[r2SCAN meta-GGA] ScCu6Zn6 (Immm): bandwidth of hyperbolic dispersion = 0.00 eV, average interband contribution to Im(ε) in the 800–2500 nm range = 61